DFT results

Calculations on Ba₂AgGa₇ [P4̄m2, no. 115] with DFT (r2SCAN) yield a bulk modulus of 54 GPa.

Calculations on YNi₂Al₃ [P6/mmm, no. 191] with DFT (r2SCAN) yield a mean interband ε2 from 800 to 2500 nm of 21.

Calculations on CoRh₆Pt [P4/mmm, no. 123] with DFT (r2SCAN) yield a nearest neighbours (Co–Rh) of 2.64 Å, a nearest neighbours (Rh–Rh) of 2.64 Å and a nearest neighbours (Rh–Pt) of 2.69 Å.

With DFT (r2SCAN), we obtain for Zr₄GaSn [P4/mcc, no. 124] a resistivity times mean free path along worst axis of 18.1 ×10⁻¹⁶ Ω m².

With DFT (r2SCAN), we obtain for Mg₆AuGa₂ [Immm, no. 71] a formation energy of -0.21 eV per atom.

With DFT (r2SCAN), we obtain for Zn₂Ga₁₀Sn [Fmmm, no. 69] a field gradient Vzz (Zn) of -4.35 ×10²¹ V/m², a field gradient's asymmetry (Zn) of 0.14, a quadrupole coupling size (Zn) of 12.8 MHz and a highest NQR line (Zn) of 3.83 MHz.

Calculations on Ca₂YIn₂ [P4/mbm, no. 127] with DFT (r2SCAN) yield a plasma frequency of 3.24 eV, a rms Fermi velocity of 5.08 ×10⁵ m/s, a resistivity times mean free path of 28.8 ×10⁻¹⁶ Ω m², a lowest plasma frequency of 1.47 eV, a highest plasma frequency of 5.22 eV and a resistivity times mean free path along best axis of 12.8 ×10⁻¹⁶ Ω m².

Calculations on Sc₂MgIn [Pmmm, no. 47] with DFT (r2SCAN) yield a quadrupole coupling size (Mg) of 3.50 MHz, a highest NQR line (Mg) of 1.01 MHz, a field gradient Vzz (In) of -13.2 ×10²¹ V/m², a field gradient's asymmetry (In) of 0.80, a quadrupole coupling size (In) of 246 MHz and a highest NQR line (In) of 38.8 MHz.